First-principles data

When the decomposition of adsorbed Ir(cyclo[C(CH<sub>2</sub>)CHCHCHCH])(1,5-cyclooctadiene) to adsorbed Ir(1,5-cyclooctadiene) and adsorbed cyclo[C(CH<sub>2</sub>)CHCHCHCH] on the (111) surface of iridium (cod: 1,5-cyclooctadiene) is calculated with harmonic transition-state theory on optB88-vdW//rev-vdW-DF2 (remark: the same calculation in rev-vdW-DF2 missed its lab check on barriers; an adsorbate's ring lies on the surface, and has nearly left its metal), the log10 of the forward rate constant in s⁻¹ (200 °C) is 9.4, the log10 of the forward rate constant in s⁻¹ (300 °C) is 10.2 and the log10 of the forward rate constant in s⁻¹ (400 °C) is 10.7. When a Sr<sub>Ga</sub> center in beta-gallium oxide (C2/m, #12) (charge +1, spin 1, on the Ga site with 6 O at a mean 2.00 Å, about Cs symmetry, nucleus: Ga with 6 O at 1.92 to 2.07 Å, 3.24 Å from the atom with the most spin, mean of 2 alike) is calculated with r2SCAN on HSE06 geometries (remark: a lower, rearranged state exists; the isotropic part lacks core polarization; in a test radical the isotropic part was over 25% off the all-electron value), the isotropic ⁶⁹Ga hyperfine coupling a is -17.7 MHz and the axial ⁶⁹Ga hyperfine coupling b (A∥ = a + 2b) is 0.24 MHz.